Calculated properties

Crystal; Symmetry; System; Theory; Remark; Result; measured
AlYO3; Pnma, #62; -; r2SCAN; -; "hull distance 0.0 meV/atom; E_coh 6.88 eV per atom; density 5.35 g/cc"; density = 5.35 g/cm³ (orthorhombic, single crystal, undoped)
NpPb2Li2O6; P-3, #147; -; r2SCAN+rVV10; -; "computed band gap of the monolayer 2.09 eV; computed monolayer bandgap with SOC 1.86 eV"; -
ordered ferroelectric ZrHfO4; -; Fe diffusing interstitially, q=0, unpaired electrons: 2; HSE06; -; E_mig along [1 0 0] 1.73 eV; -
Ta2CrS6; C2/m, #12; -; r2SCAN+rVV10; -; net spin moment 0.28 Bohr magnetons per atom; -
TiHf7O16(001) surface; P-1, #2; top layer 2 O, then HfTi, from the bulk band edges; HSE06; -; CBM depth below vacuum 3.11 eV; -
YLaTe6; Amm2, #38; -; r2SCAN+rVV10; -; "exfoliation energy normalised by in-plane area 22.9 meV Å⁻²; energy of exfoliation 55 meV/atom; monolayer density of states at the Fermi level 0.20 per eV per atom; monolayer work function 5.09 eV; layer thickness d (between outermost atomic centres) 9.35 Å"; -
SnS2; R-3m, #166; -; r2SCAN+rVV10 with HSE06 band edges; -; p-type limit of E_F − E_V 1.22 eV; -
C12H20N12Na2NiO18; P-1, #2; -; r2SCAN+rVV10; -; "E_exf (unrelaxed layer) 91.2 meV Å⁻²; bulk interlayer spacing 5.20 Å; minimum interlayer atom–atom distance 1.69 Å"; -
GaCoZr; P-62m, #189; dilute-limit Ba incorporation; r2SCAN; it replaces Zr; volume change 14.8 Å³ per solute atom; -
ZnCd3Te4; I-42m, #121; neutral Cd vacancy (VCd), site 4d at 0 0.5 0.25, Cd-rich; r2SCAN+rVV10; -; ΔE_f 2.70 eV; -
Sn3Co2Te3(01-12) surface; R-3, #148; top layer half a layer of Sn, then Te, from the bulk band edges; HSE06; -; CBM depth below vacuum 3.63 eV; -
AgScSe2; P-3m1; Zr on Sc's site; r2SCAN with HSE06 band edges; -; "trap level E_t − E_v (1+/0) 1.28 eV; trap depth E_c − E_t (1+/0) 0.24 eV"; -